Computed values

unsupported (001) nanosheet comprising 8 cationic layers of orthorhombic Pca21-Hf0.5Zr0.5O2, 2 O removed per 26 Å² on each side and 2 F added for each one removed, polar axis along [001], Hf and Zr on alternating planes, faces identified by the as-cut polarization / r2SCAN+rVV10 (remark: not checked against measurements; the film left that phase as it relaxed, and what it became depends on the search) / mean M–(μ_2-F) bond distance on the face with negative bound charge 2.11 angstrom / average Bader charge of F bonded to 2 cations at the negative polar face -0.74 e / mean M–(μ_3-O) bond distance on the face with negative bound charge 2.07 angstrom / average Bader charge of O bonded to 3 cations at the negative polar face -1.29 e
unsupported (101) nanosheet comprising 6 cationic layers of orthorhombic Pca21-ZrO2, polarization along c, 1 F⁻ adsorbed on the positive surface and 1 O replaced by F on the negative surface per 37 Å² cell / r2SCAN+rVV10 (remark: not checked against measurements) / avg. F bond length (F CN = 2, positive polar face) 2.26 angstrom / average Bader charge on F atoms bonded to 2 cations at the positively polarized surface -0.78 e / avg. O bond length (O CN = 2, positive polar face) 2.03 angstrom / average Bader charge on O atoms bonded to 2 cations at the positively polarized surface -1.27 e / avg. O bond length (O CN = 3, positive polar face) 2.17 angstrom / average Bader charge on O atoms bonded to 3 cations at the positively polarized surface -1.32 e
unsupported (001) nanosheet comprising 4 cationic layers of orthorhombic Pca21-HfO2, polar axis ∥ c, 2 (O → 2 F)/26 Å² on each face, +/− faces defined by as-cut P / r2SCAN+rVV10 (remark: not checked against measurements; the film left that phase as it relaxed, and what it became depends on the search) / mean M–(μ_2-F) bond distance on the face with negative bound charge 2.10 angstrom / average Bader charge of F bonded to 2 cations at the negative polar face -0.74 e / mean M–(μ_3-O) bond distance on the face with negative bound charge 2.06 angstrom / average Bader charge of O bonded to 3 cations at the negative polar face -1.28 e